Computed values

When a surface Ti atom (bonded to 8 Si, and to I of the adsorbate; level with the adsorbate-free surface's top heavy atom; one of 2 alike) beside intact adsorbed TiI4 on bare (001) surface of C54-TiSi2 (coverage 0.64 × 10¹⁴ cm⁻²) is calculated with RPBE ΔSCF on r2SCAN+rVV10 geometries (remark: its lab check passed, but had no case like this; the thin slab distorts; the surface is metastable, as it has a lower form; partly dissociated, with a bond stretched by over 18%; its calibration, in a metal, may not carry over), the Ti 2p3/2 binding energy (referenced to the Fermi level, calibrated to one measured line) is 453.97 eV. When a surface Ti atom (bonded to 5 N, and to N of the adsorbate; 0.2 Å above the adsorbate-free surface's top heavy atom) beside the adsorbed product of the step Zr(NEtMe)4 → Zr(NEtMe)3* + NEtMe* on pristine TiN(100) (coverage 0.86 × 10¹⁴ cm⁻²) is calculated with r2SCAN ΔSCF on r2SCAN+rVV10 geometries (remark: its lab check passed, but had no case like this; its calibration, in a metal, may not carry over; the product may have lower forms), the Ti 2p3/2 binding energy (referenced to the Fermi level, calibrated to one measured line) is 455.25 eV. We ran r2SCAN ΔSCF on r2SCAN+rVV10 geometries on a surface Ti atom (bonded to 5 O, and to Cl of the adsorbate; 0.7 Å below the adsorbate-free surface's top heavy atom) beside reacted SiH2Cl2 (split into ClH2Si (on O and Ti) and Cl (on Ti)) on bare TiO2 anatase (101) surface (coverage 0.86 × 10¹⁴ cm⁻²) (remark: its lab check passed, but had no case like this; its calibration, in a metal, may not carry over; other products may be lower; less sure, as electrons probably drifted into a level that the hole pulls down; less sure for a transition metal in a compound) and found that its Ti 2p3/2 binding energy (referenced to the vacuum level of the adsorbate-free surface, calibrated to one measured line) is 463.54 eV. We ran r2SCAN ΔSCF on a Ti atom (bonded to 2 C at 2.02 Å, 1 O at 2.05 Å and 2 Al at 2.83 to 2.91 Å; bonded to the added O; 2.2 Å into the electrode from the electrode's other outer plane) at interstitial O (4.1 Å into the electrode from the electrode's outer plane) in a stack of monoclinic-phase HfO2(001) capacitor with Ti3AlC(001) electrodes (remark: atoms' shifts narrowly missed their lab check; one small model of the interface; the stack's own moments are left out) and found that its Ti 2p3/2 BE (vs. E_F, calibrated to one measured line) is 454.30 eV and its Ti 2p core-electron binding energy (CEBE) minus its mean inside the electrode without the defect is 0.12 eV. When a Ti atom (in C6H18N3Ti; bonded to 3 N, and to 3 Cu of the surface) of the adsorbed product of the step Ti(NMe2)4 → Ti(NMe2)3* + NMe2* on bare Cu(100) (coverage 0.99 per nm²) is calculated with PBEsol ΔSCF on r2SCAN+rVV10 geometries (remark: its lab check passed, but had no case like this; its calibration, in a metal, may not carry over; the product may have lower forms; less sure for a transition metal in a compound), the Ti 2p3/2 binding energy (referenced to the Fermi level, calibrated to one measured line) is 455.01 eV. We ran PBEsol ΔSCF on r2SCAN geometries on a Ti atom (bonded to 1 H at 1.76 Å and 6 N at 2.12 to 2.20 Å; bonded to the added H; 4.2 Å into the electrode from the electrode's outer plane against the amorphous HfO2) at interstitial H (3.2 Å into the electrode from the electrode's outer plane against the amorphous HfO2) in a stack of amorphous HfO2 and amorphous SiO2 between TiN(001) electrodes with 1.7 more O per nm² (remark: atoms' shifts narrowly missed their lab check; one small model of the interface; the stack has a lower, rebuilt form) and found that its Ti 2p3/2 BE (vs. E_F, calibrated to one measured line) is 455.45 eV, its Ti 2p core-electron binding energy (CEBE) minus its mean inside the electrode without the defect is -0.12 eV, its ΔE_init(Ti 2p) relative to the mean binding energy inside the electrode of the defect-free cell is -0.07 eV and its Ti 2p CLS, final-state part (ref. electrode interior mean, no defect) is -0.05 eV. When a Ti atom (in Cl3Ti; bonded to 3 Cl, and to 3 Au of the surface) of the adsorbed product of the step TiCl4 → TiCl3* + Cl* on bare Au(111) (coverage 0.86 per nm²) is calculated with r2SCAN ΔSCF on r2SCAN+rVV10 geometries (remark: its lab check passed, but had no case like this; the real surface's full reconstruction is left out; its calibration, in a metal, may not carry over; the product may have lower forms; less sure for a transition metal in a compound), the Ti 2p3/2 binding energy (referenced to the Fermi level, calibrated to one measured line) is 455.63 eV.